Crystal, System, Functional, Remark, Isotropic ⁶⁷Zn hyperfine coupling [MHz], Principal ⁶⁷Zn hyperfine value (smallest in size) [MHz], Principal ⁶⁷Zn hyperfine value (middle in size) [MHz], Principal ⁶⁷Zn hyperfine value (largest in size) [MHz]
amorphous Ga-Zn-O with Ga:Zn = 1:5, "Zn atom (neighbours O at 1.90, 1.93 and 2.00 Å; nearest metal Zn at 2.62 Å; 1.88 Å from the defect) at an O vacancy holding one H (charge 0; as H on metal; the missing O was bonded to 4 Zn; nearest metals Zn at 1.9 Å, Zn at 1.9 Å, Zn at 1.9 Å, Zn at 2.7 Å and Zn at 2.9 Å)", r²SCAN, not checked against measurements; a learned potential made the glass; it may ionize in a larger cell; the isotropic part lacks core polarization; this form is never the stable one in HSE06, 222, 210, 214, 242